Computed values

bare GaN (10-10) substrate, surface Ga atom (bonded to 3 N, and to Cl of the adsorbate; 0.2 Å below the adsorbate-free surface's top heavy atom; one of 2 alike) beside reacted SiHCl3 (split into Cl2HSi (on Ga and N) and Cl (on Ga)), adsorbed at an areal density of 1.01/nm² by r²SCAN on r²SCAN+rVV10 geometries (remark: other products may be lower) → ground-state Bader charge of Ga 1.57 e, Bader charge on Ga in the core-hole state, including the charge of the hole 1.88 e, spread of initial-state Ga 2p3/2 binding-energy shifts over like sites (maximum minus minimum) 0.30 eV